Simulation summary

Task: estimate the r²SCAN (on a learned potential's structures, which DFT didn't relax again where its forces were small, with any size correction from that potential's own relaxations) result for CrVO4-type InPO4 (Cmcm) (ion: Cu, by: interstitial, directions: 1).
Answer: interstitial Cu migration barrier along the lowest-energy path 1.19 eV

Task: estimate the r²SCAN (on a learned potential's structures, which DFT didn't relax again where its forces were small, with any size correction from that potential's own relaxations) result for magnesite (MgCO3) (R-3c) (ion: Cu, by: interstitial, directions: 1).
Answer: interstitial Cu migration barrier along the lowest-energy path 0.75 eV

Task: estimate the r²SCAN (on a learned potential's structures, which DFT didn't relax again where its forces were small, with any size correction from that potential's own relaxations) result for Ba8Zr3Sb4O24 (Cmmm, No. 65) (ion: Cu, by: interstitial, directions: 1).
Answer: interstitial Cu migration barrier along the lowest-energy path 3.31 eV

Task: estimate the r²SCAN (on a learned potential's structures, which DFT didn't relax again where its forces were small, with any size correction from that potential's own relaxations) result for scheelite HfGeO4 (ion: Cu, by: interstitial, directions: 1) (remark: here with no correction for the supercell's size).
Answer: interstitial Cu migration barrier along the lowest-energy path 0.77 eV